DFT results

dissociation of adsorbed MoI4 into adsorbed MoI3 and I on NH-precovered Mo(110) (10.7 NH per nm²), 1.12 nm² cell / RPBE//rev-vdW-DF2 (remark: the layer rearranges into a higher form than its reference, and a lower one may exist; the barrier may be far too high, as the path may not begin at the reactant's lowest pose) / activation barrier from the adsorbed reactant: 0.20 eV
NH3* → NH2* + H* on Ru(0001) with 3.1 nm⁻² of preadsorbed N,N'-dimethylacetamidinate, 1.59 nm² cell, Me-amd: N,N'-dimethylacetamidinate / optB88-vdW//rev-vdW-DF2 (remark: the same calculation in rev-vdW-DF2 missed its lab check on clean surfaces' barriers) / activation barrier from the adsorbed reactant: 1.19 eV / reverse activation barrier from the separately adsorbed products: 1.65 eV / energy of the transition state relative to the gas-phase reactant: 0.66 eV
CCHCHCHC* fragmentation step giving CHCHC* + CHC* on an Ir(100) slab / rev-vdW-DF2 (remark: this method missed its lab check) / activation barrier from the adsorbed reactant: 1.18 eV
reaction Rh(Me-amd)(CO)2* → Rh(Me-amd)(CO)* + CO* on Rh(111) precovered with 7.6 CO per nm², 1.57 nm² cell, Me-amd: N,N'-dimethylacetamidinate / optB88-vdW//rev-vdW-DF2 (remark: the same calculation in rev-vdW-DF2 missed its lab check on clean surfaces' barriers; the top lies below the separated reactants or products) / activation barrier from the adsorbed reactant: -0.03 eV / energy of the transition state less that on the clean surface, both relative to the gas: 0.67 eV